First-principles data

ordered Zn0.5Hg0.5Se0.5Te0.5 (C2) was studied in LDA (remark: doubtful: it includes the strain energy of another functional's geometry), where its energy of mixing ΔE_mix (reference states: Hg2SeTe and Zn2SeTe, both in space group I-42m) equals 7.033 meV atom⁻¹.